1. SiH4* → SiH3* + H* over Si-terminated tetragonal WSi2(112) in the presence of 4.8 CH3 per nm², periodic surface cell of 1.24 square nanometres: r²SCAN+rVV10//rev-vdW-DF2 (remark: the same calculation in rev-vdW-DF2 missed its lab check on clean surfaces' barriers; the saddle is mainly another motion than the bond's breaking; it binds differently on the clean surface) transition-state destabilization relative to the clean surface, both energies referenced to the gas (positive = less stable) 0.40 eV